| Crystal | Symmetry | Method | Result |
|---|---|---|---|
| CoIrPt | I4mm | r2SCAN | imaginary part of the interband dielectric function at 3 eV 14; imaginary part of the interband dielectric function at 5 eV 6.3 |
| Ca2ZnSn | Fm-3m | r2SCAN | imaginary part of the interband dielectric function at 0.5 eV 84; imaginary part of the interband dielectric function at 0.75 eV 57; imaginary part of the interband dielectric function at 1 eV 46; imaginary part of the interband dielectric function at 1.25 eV 47; imaginary part of the interband dielectric function at 1.5 eV 19; imaginary part of the interband dielectric function at 2 eV 14 |
| Ta3Nb4Ni6 | R-3m | r2SCAN | imaginary part of the interband dielectric function at 0.5 eV 133; imaginary part of the interband dielectric function at 0.75 eV 94; imaginary part of the interband dielectric function at 1 eV 54; imaginary part of the interband dielectric function at 1.25 eV 41; imaginary part of the interband dielectric function at 1.5 eV 34; imaginary part of the interband dielectric function at 2 eV 24 |
| Pr5Co2B6 | R-3m | r2SCAN | imaginary part of the interband dielectric function at 0.5 eV 15; imaginary part of the interband dielectric function at 0.75 eV 24; imaginary part of the interband dielectric function at 1 eV 24; imaginary part of the interband dielectric function at 1.25 eV 22; imaginary part of the interband dielectric function at 1.5 eV 25; imaginary part of the interband dielectric function at 2 eV 28 |
| CuV4S8 | F-43m | r2SCAN | imaginary part of the interband dielectric function at 0.5 eV 7.4; imaginary part of the interband dielectric function at 0.75 eV 15; imaginary part of the interband dielectric function at 1 eV 7.6; imaginary part of the interband dielectric function at 1.25 eV 15; imaginary part of the interband dielectric function at 1.5 eV 12; imaginary part of the interband dielectric function at 2 eV 11 |
| MnPd4Pt4 | I4/mmm | r2SCAN | imaginary part of the interband dielectric function at 0.5 eV 107; imaginary part of the interband dielectric function at 0.75 eV 67; imaginary part of the interband dielectric function at 1 eV 47; imaginary part of the interband dielectric function at 1.25 eV 37; imaginary part of the interband dielectric function at 1.5 eV 29; imaginary part of the interband dielectric function at 2 eV 21 |
| SrMgPt | P4/nmm | r2SCAN | imaginary part of the interband dielectric function at 3 eV 9.5; imaginary part of the interband dielectric function at 5 eV 3.5 |
| Ra2MgRuO6 | Fm-3m | r2SCAN | imaginary part of the interband dielectric function at 0.5 eV 0.98; imaginary part of the interband dielectric function at 0.75 eV 0.31; imaginary part of the interband dielectric function at 1 eV 3.6; imaginary part of the interband dielectric function at 1.25 eV 7.0; imaginary part of the interband dielectric function at 1.5 eV 2.6; imaginary part of the interband dielectric function at 2 eV 6.2 |
| ReOBr4 | I4/m | r²SCAN+rVV10 | imaginary part of the interband dielectric function at 3 eV 2.0; imaginary part of the interband dielectric function at 5 eV 2.7 |
| G-phase Mg6Ni16Ge7 | - | r2SCAN | imaginary part of the interband dielectric function at 3 eV 9.3; imaginary part of the interband dielectric function at 5 eV 6.7 |
| Pd8AgAs2 | C2/m | r2SCAN | imaginary part of the interband dielectric function at 3 eV 9.8; imaginary part of the interband dielectric function at 5 eV 5.8 |
| Cu3SbTe4 | I-42m | r²SCAN+rVV10 | imaginary part of the interband dielectric function at 3 eV 8.5; imaginary part of the interband dielectric function at 5 eV 7.4 |